Computed values

LDA run on tetragonal Si3Ta5, Ge_Si defect (9-fold site), 16.7% Ge finished: density of states within about 0.4 eV of the Fermi level = 0.383 states/eV per atom